1. ZrTi3Ag4 (space group P4mm): DFT (r2SCAN) mass density 7.824 g/cm3, mean nearest-neighbour distance 2.812 Å, a-axis length 4.686 Å, c 6.441 Å, ⟨d⟩ from the Ag site to its 14 NNs 3.022 Å
2. RbKSe6At2 (space group R3): DFT (r2SCAN) mass density 3.649 g/cm3, mean nearest-neighbour distance 2.781 Å, a-axis length 7.198 Å, c 30.99 Å, ⟨d⟩ from the Rb site to its 6 NNs 3.570 Å
3. KLiAgVTe4 (space group I-4): DFT (r2SCAN) mass density 4.506 g/cm3, mean nearest-neighbour distance 2.724 Å, a-axis length 7.486 Å, c 9.408 Å, ⟨d⟩ from the Ag site to its 4 NNs 2.838 Å
4. Pb3S4 (space group Pbam): DFT (r2SCAN) mass density 6.557 g/cm3, mean nearest-neighbour distance 2.704 Å, a-axis length 7.953 Å, cell parameter along the b axis 11.72 Å, c 4.076 Å, mean distance between the S site and its first-shell neighbors 2.896 Å